Simulation summary

According to PW6B95-D3(BJ)//ωB97X-D3(BJ), the product complex for the gas-phase protonolysis reaction Mo(CH2CHCH2)4 + HI → Mo(CH2CHCH2)3I + CH3CHCH2 (spin multiplicity 1) (remark: not checked against measurements) has an enthalpy relative to the separated reactants at 298 K of -92.0 kJ/mol. According to r²SCAN-D4//ωB97X-D3(BJ), the product complex of the gas-phase protolysis TaH3Cp2 + PH3 → TaH3(PH2)Cp + CpH (spin multiplicity 1) (remark: not checked against measurements) has an enthalpy relative to the separated reactants at 298 K of 147.7 kJ/mol.